Compound; Space group; System; Method; Result
rock-salt MnO; Fm-3m; u: 8.0, double counting: following, kelvin: 600; PBEsol+DMFT at 600 K with U = 8 eV; DMFT magnetic-ion character of the band-edge states (lesser of the two edge values, 0 if there is no gap or a broad band defines it) 0.0 %
low-temperature phase MnBi; P63/mmc, no. 194; double counting: fixed, kelvin: 600; PBEsol+DMFT at 600 K with a fixed double counting; DMFT magnetic-ion character of the band-edge states (lesser of the two edge values, 0 if there is no gap or a broad band defines it) 0.0 %
tetragonal calcium lutetium manganese silicide (CaLuMn4Si4); P4/mmm, no. 123; -; PBEsol+DMFT at 600 K with a fixed double counting; "DMFT magnetic-ion character of the band-edge states (lesser of the two edge values, 0 if there is no gap or a broad band defines it) 0.0 %; average long-lived magnetic moment of the Mn atoms from DMFT 2.5 Bohr magnetons"
cubic barium iron tungsten oxide (Ba2FeWO6); Fm-3m, no. 225; double counting: following, kelvin: 600; PBEsol+DMFT at 600 K; DMFT magnetic-ion character of the band-edge states (lesser of the two edge values, 0 if there is no gap or a broad band defines it) 7 %
hexagonal Ni3Se2S; P63/mmc, no. 194; double counting: following, kelvin: 600; PBEsol+DMFT at 600 K; DMFT magnetic-ion character of the band-edge states (lesser of the two edge values, 0 if there is no gap or a broad band defines it) 0.0 %
orthorhombic perovskite LaCrO3; -; double counting: following, kelvin: 600; PBEsol+DMFT at 600 K; DMFT magnetic-ion character of the band-edge states (lesser of the two edge values, 0 if there is no gap or a broad band defines it) 76 %
V2Bi; I4/mmm; double counting: fixed, kelvin: 600; PBEsol+DMFT at 600 K with a fixed double counting; DMFT magnetic-ion character of the band-edge states (lesser of the two edge values, 0 if there is no gap or a broad band defines it) 0.0 %
orthorhombic tungsten cobalt phosphide (WCoP); Pnma, no. 62; double counting: fixed, kelvin: 600; PBEsol+DMFT at 600 K with a fixed double counting; DMFT magnetic-ion character of the band-edge states (lesser of the two edge values, 0 if there is no gap or a broad band defines it) 0.0 %
cubic Zr-Co-Ni compound ZrCoNi4; F-43m, no. 216; double counting: fixed, kelvin: 600; PBEsol+DMFT at 600 K with a fixed double counting; DMFT magnetic-ion character of the band-edge states (lesser of the two edge values, 0 if there is no gap or a broad band defines it) 0.0 %
orthorhombic calcium molybdenum oxide (CaMoO3); Imma, no. 74; double counting: following, kelvin: 600; PBEsol+DMFT at 600 K; DMFT magnetic-ion character of the band-edge states (lesser of the two edge values, 0 if there is no gap or a broad band defines it) 0.0 %
SrCoN; Cmcm; double counting: following, kelvin: 600; PBEsol+DMFT at 600 K; DMFT magnetic-ion character of the band-edge states (lesser of the two edge values, 0 if there is no gap or a broad band defines it) 0.0 %
ScCrFeSi2; I-4m2; double counting: fixed, kelvin: 600; PBEsol+DMFT at 600 K with a fixed double counting; DMFT magnetic-ion character of the band-edge states (lesser of the two edge values, 0 if there is no gap or a broad band defines it) 0.0 %
Cs2CuHg2O4; C2/c; double counting: following, kelvin: 600; PBEsol+DMFT at 600 K; DMFT magnetic-ion character of the band-edge states (lesser of the two edge values, 0 if there is no gap or a broad band defines it) 39 %
tetragonal Mn2SiO4; I-42d, no. 122; double counting: following, kelvin: 600; PBEsol+DMFT at 600 K; DMFT magnetic-ion character of the band-edge states (lesser of the two edge values, 0 if there is no gap or a broad band defines it) 0.0 %
Mn3RhC; Pm-3m; double counting: fixed, kelvin: 600; PBEsol+DMFT at 600 K with a fixed double counting; DMFT magnetic-ion character of the band-edge states (lesser of the two edge values, 0 if there is no gap or a broad band defines it) 0.0 %
hollandite-type RbCr4O8; -; -; PBEsol+DMFT at 600 K; "DMFT magnetic-ion character of the band-edge states (lesser of the two edge values, 0 if there is no gap or a broad band defines it) 0.0 %; average long-lived magnetic moment of the Cr atoms from DMFT 2.2 Bohr magnetons"
cubic Lu-Co-Cd compound LuCo4Cd; F-43m, no. 216; double counting: fixed, kelvin: 600; PBEsol+DMFT at 600 K with a fixed double counting; DMFT magnetic-ion character of the band-edge states (lesser of the two edge values, 0 if there is no gap or a broad band defines it) 0.0 %
Li2MnO2; Immm; double counting: following, kelvin: 600; PBEsol+DMFT at 600 K with no U on the anions; DMFT magnetic-ion character of the band-edge states (lesser of the two edge values, 0 if there is no gap or a broad band defines it) 0.0 %
monoclinic magnesium manganese chloride (MgMnCl4); P2/m, no. 10; double counting: following, kelvin: 600; PBEsol+DMFT at 600 K; "DMFT magnetic-ion character of the band-edge states (lesser of the two edge values, 0 if there is no gap or a broad band defines it) 54 %; average long-lived magnetic moment of the Mn atoms from DMFT 4.9 Bohr magnetons"
pentlandite-type Co9Se8; -; -; PBEsol+DMFT at 600 K with a fixed double counting; DMFT magnetic-ion character of the band-edge states (lesser of the two edge values, 0 if there is no gap or a broad band defines it) 0.0 %
rhombohedral Co-Ni compound CoNi; R-3m, no. 166; u: 6.5, double counting: fixed, kelvin: 600; PBEsol+DMFT at 600 K with U = 6.5 eV and a fixed double counting; DMFT magnetic-ion character of the band-edge states (lesser of the two edge values, 0 if there is no gap or a broad band defines it) 0.0 %
rhombohedral lithium calcium manganese nitride (Li3CaMnN3); R-3, no. 148; double counting: following, kelvin: 600; PBEsol+DMFT at 600 K; DMFT magnetic-ion character of the band-edge states (lesser of the two edge values, 0 if there is no gap or a broad band defines it) 54 %
monoclinic NaNiO2; -; u: 12.0, double counting: following, kelvin: 600; PBEsol+DMFT at 600 K with U = 12 eV; DMFT magnetic-ion character of the band-edge states (lesser of the two edge values, 0 if there is no gap or a broad band defines it) 0.0 %
CdI2-type CoO2; -; u: 12.0, double counting: following, kelvin: 600; PBEsol+DMFT at 600 K with U = 12 eV; DMFT magnetic-ion character of the band-edge states (lesser of the two edge values, 0 if there is no gap or a broad band defines it) 0.0 %
hexagonal NiSe; P63/mmc, no. 194; double counting: fixed, kelvin: 600; PBEsol+DMFT at 600 K with a fixed double counting; DMFT magnetic-ion character of the band-edge states (lesser of the two edge values, 0 if there is no gap or a broad band defines it) 0.0 %
LaYCo6Ni4; P6/mmm; double counting: fixed, kelvin: 600; PBEsol+DMFT at 600 K with a fixed double counting; DMFT magnetic-ion character of the band-edge states (lesser of the two edge values, 0 if there is no gap or a broad band defines it) 0.0 %
orthorhombic vanadium oxide (VO); Pmmn, no. 59; double counting: following, kelvin: 600; PBEsol+DMFT at 600 K; DMFT magnetic-ion character of the band-edge states (lesser of the two edge values, 0 if there is no gap or a broad band defines it) 91 %
rhombohedral Ti-Co-Cd-Sn compound Ti2Co4CdSn; R-3m, no. 166; double counting: fixed, kelvin: 600; PBEsol+DMFT at 600 K with a fixed double counting; DMFT magnetic-ion character of the band-edge states (lesser of the two edge values, 0 if there is no gap or a broad band defines it) 0.0 %
hexagonal Th-Co-Ni compound ThCo2Ni3; P6/mmm, no. 191; double counting: fixed, kelvin: 600; PBEsol+DMFT at 600 K with a fixed double counting; DMFT magnetic-ion character of the band-edge states (lesser of the two edge values, 0 if there is no gap or a broad band defines it) 0.0 %
spinel CoCr2O4; Fd-3m, no. 227; -; PBEsol+DMFT at 600 K; "DMFT magnetic-ion character of the band-edge states (lesser of the two edge values, 0 if there is no gap or a broad band defines it) 38 %; average long-lived magnetic moment of the Co atoms from DMFT 2.9 Bohr magnetons"
cubic cobalt nickel rhodium hydride (Co6NiRhH2); Fm-3m, no. 225; double counting: fixed, kelvin: 600; PBEsol+DMFT at 600 K with a fixed double counting; DMFT magnetic-ion character of the band-edge states (lesser of the two edge values, 0 if there is no gap or a broad band defines it) 0.0 %
tetragonal Fe-Ir-Al compound Fe4IrAl8; I4/mmm, no. 139; u: 6.6, double counting: fixed, kelvin: 600; PBEsol+DMFT at 600 K with U = 6.6 eV and a fixed double counting; DMFT magnetic-ion character of the band-edge states (lesser of the two edge values, 0 if there is no gap or a broad band defines it) 0.0 %